Computed values

| compound | symmetry | functional | result | observed |
|---|---|---|---|---|
| Co2AlSi2 | P-3m1 | r2SCAN meta-GGA | volumetric mass density 5.55 g/cm3; energy above the convex hull of competing phases 31 meV per atom; cohesion energy 4.93 eV/atom; N(EF) 0.28 per eV per atom | - |
| LiSr₇W₁₆O₄₈ | P1, No. 1 | r2SCAN+U | volumetric mass density 7.00 g/cm3; energy above the convex hull of competing phases 89 meV per atom | - |
| TlAgS | Pnma, No. 62 | r2SCAN+rVV10 | volumetric mass density 8.58 g/cm3; energy above the convex hull of competing phases 3 meV per atom; cohesion energy 3.14 eV/atom | - |
| Pr₂Ir₃Al | P6₃/mmc, No. 194 | DFT (PBEsol) | volumetric mass density 13.26 g/cm3; energy above the convex hull of competing phases -25 meV per atom; N(EF) 0.42 per eV per atom | - |
| PdIn₂₆N₂₇ | F4̄3m, No. 216 | HSE06 hybrid DFT | volumetric mass density 6.92 g/cm3; energy above the convex hull of competing phases 191 meV per atom | - |
| Mg₅Te₃Se₂ | I4̄m2, No. 119 | r2SCAN meta-GGA | volumetric mass density 3.59 g/cm3; energy above the convex hull of competing phases 18 meV per atom; cohesion energy 3.25 eV/atom | - |
| Pd₃Sb | Pmmn, No. 59 | r2SCAN meta-GGA | volumetric mass density 11.26 g/cm3; energy above the convex hull of competing phases 40 meV per atom; cohesion energy 4.08 eV/atom; N(EF) 0.51 per eV per atom | - |
| BaPtBi | Pnma | r2SCAN+rVV10 | volumetric mass density 10.82 g/cm3; energy above the convex hull of competing phases 33 meV per atom; cohesion energy 4.47 eV/atom; N(EF) 0.65 per eV per atom | - |
| Sc₄HfN₅ | C2/m, No. 12 | r2SCAN meta-GGA | volumetric mass density 6.24 g/cm3; energy above the convex hull of competing phases 2 meV per atom; cohesion energy 6.83 eV/atom; N(EF) 0.14 per eV per atom | - |
| scheelite-type BaMoO₄ | - | r2SCAN+U+rVV10 | volumetric mass density 5.00 g/cm3; energy above the convex hull of competing phases -89 meV per atom | density = 4.975 g/cm³ (298 K) |
| Y₂Ir₂Al | Immm, No. 71 | DFT (PBEsol) | volumetric mass density 9.93 g/cm3; N(EF) 0.52 per eV per atom | - |
| Sc₅S₂ | C2/c, No. 15 | r2SCAN+rVV10 | volumetric mass density 3.42 g/cm3; energy above the convex hull of competing phases 93 meV per atom; cohesion energy 5.03 eV/atom; N(EF) 0.83 per eV per atom | - |
| Cu6MgO8 | Fm-3m | r2SCAN meta-GGA | volumetric mass density 4.86 g/cm3; energy above the convex hull of competing phases 16 meV per atom; cohesion energy 4.19 eV/atom; N(EF) 0.17 per eV per atom | - |
| chalcopyrite CuInS₂ | I4̄2d, No. 122 | r2SCAN+rVV10 | volumetric mass density 4.81 g/cm3; energy above the convex hull of competing phases -33 meV per atom; cohesion energy 3.87 eV/atom | density = 4.8 g/cm³ (roquesite, given as specific gravity) |
| La₃ThN₄ | Pm3̄m, No. 221 | r2SCAN meta-GGA | volumetric mass density 8.05 g/cm3; energy above the convex hull of competing phases 42 meV per atom; cohesion energy 6.20 eV/atom; N(EF) 0.19 per eV per atom | - |
| Ti₂CO | I4₁/amd, No. 141 | r2SCAN meta-GGA | volumetric mass density 5.16 g/cm3; energy above the convex hull of competing phases 25 meV per atom; cohesion energy 6.89 eV/atom; N(EF) 0.38 per eV per atom | - |